First-principles data

r2SCAN+rVV10 predicts that the reaction Zr-O-H* + Hf(NMe2)4 → Zr-O-Hf(NMe2)3* + HNMe2 (next cycle's ligand exchange; following O-H* + ZrCl4 → O-ZrCl3* + HCl and then O-ZrCl3* + H2O → O-ZrCl2(OH)* + HCl and then O-ZrCl2(OH)* + H2O → O-ZrCl(OH)2* + HCl and then O-ZrCl(OH)2* + H2O → O-Zr(OH)3* + HCl; the grafted Zr is bonded to one O and one OH of the surface) on α-cristobalite SiO₂(101) terminated by 4.9 non-geminal single silanol groups per nm² (surface cell area 1.63 nm²) has a zero-point correction to the activation barrier (from the adsorbed state) of -0.04 eV, a zero-point correction to the transition-state energy (relative to the separated reactants) of 0.02 eV, a zero-point correction to the adsorption energy before reaction of 0.06 eV and a zero-point correction to the reaction energy (from the separated reactants to the separated products) of 0.09 eV.